DFT results

At the SevenNet-l3i5 (machine-learned potential) level, Cd₄STeSe₂ (space group No. 7) shows a bulk modulus B of 44 GPa. According to DFT (PBEsol), Pb₅CdS₆ (space group No. 164) has a bulk modulus B of 64 GPa. At the HSE06 hybrid DFT level, ZrRhNiIn (space group No. 216) shows a bulk modulus B of 166 GPa. At the HSE06 hybrid DFT level, CaNi₂InZn₂ (space group No. 164) shows a bulk modulus B of 65 GPa.